Computed values

With transition-state theory on rev-vdW-DF2//r²SCAN+rVV10, we obtain for B2H6 adsorbed on a-SiO2 with an OH site density of 4.1 sites/nm² (1.45 nm² slab cell, gas phase at 10 Pa) (remark: not checked against measurements; one patch of a glass that a learned potential made; the slab has a lower form) a log10 of the equilibrium fractional coverage by the intact molecule, ignoring reactions (250 °C) of -7.2.